Simulation summary

| crystal | space group | system | method | remark | result |
|---|---|---|---|---|---|
| thermal ALD of Ru on Ru(10-11) from Ru(dmbd)(CO)3, then NH3 | - | doses: 10 Pa for 2 s then 100 Pa for 10 s, with 5 s purges, dmbd: 2,3-dimethylbutadiene | a mean-field microkinetic model on r²SCAN+rVV10//rev-vdW-DF2 (worse than guessing on published processes) | this model missed its lab check; the precursor already loosens a ligand as it lands; the model has no sink for the precursor's carbon, so any that stays limits growth; no growth of Ru, with solid C favoured; that may be false, as this functional puts deposition too far uphill | net Ru growth per cycle at 100 °C 0.00 atoms/nm²; net Ru growth per cycle at 200 °C 0.00 atoms/nm²; net Ru growth per cycle at 300 °C 0.00 atoms/nm² |
| a-GaZnO (Ga:Zn = 1:2) | - | Zn atom (neighbours O at 1.94, 2.02 and 2.04 Å; nearest metal Zn at 2.61 Å; 2.03 Å from the defect) with the most spin in its sphere at an O vacancy holding one H (charge 0; as H on metal; the missing O was bonded to 1 Ga and 3 Zn; nearest metals Ga at 2.0 Å, Zn at 2.0 Å, Zn at 2.3 Å, Zn at 2.4 Å and Ga at 3.6 Å) | HSE06 on r²SCAN geometries | a learned potential made the glass; this form is never the stable one in HSE06 | s-orbital spin population in the atom's PAW sphere 0.089 electrons; p-orbital spin population in the atom's PAW sphere 0.074 electrons; on-site d spin population (PAW sphere) 0.002 electrons |
| gas-phase dissociative electron attachment e⁻ + LaH(tBu)2 → La(tBu)2 + H⁻ | - | - | ωB97M-V//ωB97X-D3(BJ) | not checked against measurements | thermochemical threshold E<sub>th</sub>(0 K) 2.27 eV |
| α-cristobalite SiO2(101) with 4.9 single silanols per nm² | - | reaction O-AlMe2* + iPrOH → O-AlMe(OiPr)* + CH4 (co-reactant's ligand exchange; following O-H* + AlMe3 → O-AlMe2* + CH4; the grafted Al is bonded to one O and one OH of the surface), 1.63 nm² cell | HSE06-D3(BJ)//r²SCAN+rVV10 with a ωB97M-V cluster correction | not checked against measurements | ΔE<sub>ads</sub> of the pre-reaction complex (negative when bound) -1.06 eV; energy of the separated products relative to the separated reactants -1.10 eV; energy of reaction with all products still adsorbed, relative to the isolated reactants -1.39 eV; ΔE for desorption of the volatile product 0.29 eV |
| m-hafnium oxide | - | C–W complex (CO–WHf), energetically preferred configuration in each charge state | DD-r²SCAN | not checked against measurements | relaxation volume at charge -1, Fermi level at the top of the valence band 4.7 Å3; relaxation volume (charge state -1, electron reservoir at the CBM) 3.4 Å3 |
| cubic lanthanum oxide | Ia-3, No. 206 | O-site Si (SiO) | DFT-HSE06 | r2SCAN misplaces the host's 4f levels; an unsure finite-size correction; the host's gap may be too narrow | E(+5/+6) - E<sub>VBM</sub> 2.45 eV; E<sub>CBM</sub> - E(+5/+6) 2.49 eV |
| gas-phase dissociative electron attachment e⁻ + Zr(tBu)(OMe)3 → Zr(OMe)3 + tBu⁻ | - | - | r²SCAN-D4//ωB97X-D3(BJ) | not checked against measurements | thermochemical threshold E<sub>th</sub>(0 K) 2.56 eV |
| zincite (zinc oxide) | - | S–vacancy complex (SO–VZn), charge +1, spin 1/2, about C1 symmetry, nucleus: O with 4 Zn at 1.93 to 2.01 Å, 3.7 Å from the atom with the most spin | DD-PBE0 on HSE06 geometries | - | ¹⁷O A<sub>iso</sub> -6.98 MHz; ¹⁷O dipolar hyperfine coupling T (A∥ = a<sub>iso</sub> + 2T) -3.61 MHz; ¹⁷O nuclear quadrupole coupling e²Qq/h -0.92 MHz; local spin population from Voronoi analysis 0.021 electrons |